Computed values

At the a collision-limit estimate on ωB97M-V//PBE0-D3(BJ) level, the gas-phase reaction CrO2 → CrO + O (remark: not checked against measurements; unsure, as CCSD(T) disagrees) shows a log10 of an upper bound on the high-pressure rate constant in s⁻¹ (200 °C) of -37.4, a log10 of an upper bound on the high-pressure rate constant in s⁻¹ (300 °C) of -27.9 and a log10 of an upper bound on the high-pressure rate constant in s⁻¹ (400 °C) of -21.3.
According to a collision-limit estimate on PBE0-D3(BJ), the gas-phase reaction Si(OH)3 → Si(OH)2 + OH (remark: not checked against measurements) has a log10 of an upper bound on the high-pressure rate constant in s⁻¹ (200 °C) of -19.9, a log10 of an upper bound on the high-pressure rate constant in s⁻¹ (300 °C) of -13.5 and a log10 of an upper bound on the high-pressure rate constant in s⁻¹ (400 °C) of -9.0.
At the a collision-limit estimate on CCSD(T)//PBE0-D3(BJ) level, the gas-phase reaction HfCl3I → HfCl3 + I (remark: not checked against measurements) shows a log10 of an upper bound on the high-pressure rate constant in s⁻¹ (200 °C) of -22.7, a log10 of an upper bound on the high-pressure rate constant in s⁻¹ (300 °C) of -15.8 and a log10 of an upper bound on the high-pressure rate constant in s⁻¹ (400 °C) of -11.1.
According to a collision-limit estimate on ωB97M(2)//PBE0-D3(BJ), the gas-phase reaction BCl2(dmp) → BCl2 + dmp (dmp: 3-dimethylaminopropyl) (remark: not checked against measurements) has a log10 of an upper bound on the high-pressure rate constant in s⁻¹ (200 °C) of -38.0, a log10 of an upper bound on the high-pressure rate constant in s⁻¹ (300 °C) of -27.6 and a log10 of an upper bound on the high-pressure rate constant in s⁻¹ (400 °C) of -20.3.
At the a collision-limit estimate on CCSD(T)//PBE0-D3(BJ) level, the gas-phase reaction Te(NEt2)2 → Te(NEt2) + NEt2 (remark: not checked against measurements) shows a log10 of an upper bound on the high-pressure rate constant in s⁻¹ (200 °C) of 0.8, a log10 of an upper bound on the high-pressure rate constant in s⁻¹ (300 °C) of 4.2 and a log10 of an upper bound on the high-pressure rate constant in s⁻¹ (400 °C) of 6.6.
At the a collision-limit estimate on PBE0-D3(BJ) level, the gas-phase reaction Ta(NEt)(OiPr)3 → Ta(NEt)(OiPr)2 + OiPr (remark: not checked against measurements) shows a log10 of an upper bound on the high-pressure rate constant in s⁻¹ (200 °C) of -30.6, a log10 of an upper bound on the high-pressure rate constant in s⁻¹ (300 °C) of -21.5 and a log10 of an upper bound on the high-pressure rate constant in s⁻¹ (400 °C) of -15.2.
According to a collision-limit estimate on CCSD(T)//PBE0-D3(BJ), the gas-phase reaction As(OH)3 → As(OH)2 + OH (remark: not checked against measurements) has a log10 of an upper bound on the high-pressure rate constant in s⁻¹ (200 °C) of -23.6, a log10 of an upper bound on the high-pressure rate constant in s⁻¹ (300 °C) of -16.3 and a log10 of an upper bound on the high-pressure rate constant in s⁻¹ (400 °C) of -11.2.
At the a collision-limit estimate on ωB97M(2)//PBE0-D3(BJ) level, the gas-phase reaction SnH2I2 → SnHI2 + H (remark: not checked against measurements) shows a log10 of an upper bound on the high-pressure rate constant in s⁻¹ (200 °C) of -15.1, a log10 of an upper bound on the high-pressure rate constant in s⁻¹ (300 °C) of -9.5 and a log10 of an upper bound on the high-pressure rate constant in s⁻¹ (400 °C) of -5.6.
According to a collision-limit estimate on ωB97M(2)//PBE0-D3(BJ), the gas-phase reaction Bi(CF3)Cl2 → BiCl2 + CF3 (remark: not checked against measurements) has a log10 of an upper bound on the high-pressure rate constant in s⁻¹ (200 °C) of -1.8, a log10 of an upper bound on the high-pressure rate constant in s⁻¹ (300 °C) of 1.8 and a log10 of an upper bound on the high-pressure rate constant in s⁻¹ (400 °C) of 4.3.
At the a collision-limit estimate on CCSD(T)//PBE0-D3(BJ) level, the gas-phase reaction InMe2(NHEt) → InMe2 + NHEt (remark: not checked against measurements) shows a log10 of an upper bound on the high-pressure rate constant in s⁻¹ (200 °C) of -13.6, a log10 of an upper bound on the high-pressure rate constant in s⁻¹ (300 °C) of -7.8 and a log10 of an upper bound on the high-pressure rate constant in s⁻¹ (400 °C) of -3.8.
According to a collision-limit estimate on CCSD(T)//PBE0-D3(BJ), the gas-phase reaction In(MeCp) → In + MeCp (remark: not checked against measurements; spin-orbit coupling is treated only roughly) has a log10 of an upper bound on the high-pressure rate constant in s⁻¹ (200 °C) of -16.6, a log10 of an upper bound on the high-pressure rate constant in s⁻¹ (300 °C) of -10.8 and a log10 of an upper bound on the high-pressure rate constant in s⁻¹ (400 °C) of -6.7.
At the a collision-limit estimate on ωB97M(2)//PBE0-D3(BJ) level, the gas-phase reaction GaMe2I → GaMe2 + I (remark: not checked against measurements) shows a log10 of an upper bound on the high-pressure rate constant in s⁻¹ (200 °C) of -20.4, a log10 of an upper bound on the high-pressure rate constant in s⁻¹ (300 °C) of -14.0 and a log10 of an upper bound on the high-pressure rate constant in s⁻¹ (400 °C) of -9.4.